Computed values

Calculations on HfPbF₆ (R-3m) with HSE06 yield a computed Eg of 6.9 eV.